Calculated properties

- BiScS$_3$ [R3c], for T = 300 K: DFT-r2SCAN frequency below which heat is carried in 100 nm grains (50%) 42 cm-1, frequency below which heat is carried in 100 nm grains (90%) 182 cm-1